Calculated properties

crystal	space group	functional	volume [Å³/atom]
Bi5AlTiSi5O21	P1	B3LYP	13.8